First-principles data

Crystal; Symmetry; Method; Result
SrCuAuSn2; I-4m2; r2SCAN meta-GGA; formation energy -0.43 eV per atom
CaBi2InO6; R3; r2SCAN meta-GGA; magnetic moment 0.10 μB per atom
HfNiIrPt; Pmmm; r2SCAN meta-GGA; "sizes of spin moments (with spin-orbit coupling, Ni) 0.54 μB; sizes of spin moments (with spin-orbit coupling, Ir) 0.17 μB; net spin moment (with spin-orbit coupling) 0.65 μB per formula unit"
ZrAuAl2; Cmcm; r2SCAN meta-GGA; "mean Bader charge (Zr) 1.36 e; mean Bader charge (Au) -2.92 e; mean Bader charge (Al) 0.78 e"
Hf3Nb2Sn3; P63/mcm; r2SCAN meta-GGA; "electrons per atom (filled shells, Sn 5p) 2.9; band centre from the Fermi level (filled shells, Sn 5p) -3.41 eV"
Y2RhGa8; P4/mmm; r2SCAN meta-GGA; "electrons per atom (filled shells, Y 4d) 2.5; band centre from the Fermi level (filled shells, Y 4d) -2.84 eV; electrons per atom (filled shells, Rh 4d) 8.4; band centre from the Fermi level (filled shells, Rh 4d) -3.23 eV; electrons per atom (filled shells, Ga 4s) 1.1; band centre from the Fermi level (filled shells, Ga 4s) -6.45 eV"
Ba3Lu4O9; R32; r2SCAN meta-GGA; distance to the next valence band 0.00 eV
ScMgRh4Ga2; P4/mmm; r2SCAN meta-GGA; "nearest neighbours (Mg–Rh) 2.64 Å; nearest neighbours (Rh–Ga) 2.64 Å; nearest neighbours (Sc–Rh) 2.67 Å"
C14H18MgO; C2/c; r2SCAN+rVV10; distance to the next valence band 0.00 eV
Pb2PuI6; C2/m; r2SCAN+rVV10; volume 42.4 Å³ per atom
Rb2PrPmSe4; P2/m; r2SCAN+rVV10; "electrons per atom (filled shells, Rb 4p) 6.0; band centre from the valence band top (filled shells, Rb 4p) -10.30 eV; electrons per atom (filled shells, Pr 5d) 1.8; electrons per atom (filled shells, Pm 5d) 1.8; electrons per atom (filled shells, Se 4p) 4.9; band centre from the valence band top (filled shells, Se 4p) -1.33 eV"
Mn6CoRu5; Immm; r2SCAN + SOC; "orbital moments (spins along a, Co) 0.042 μB; orbital moments (spins along b, Co) 0.044 μB"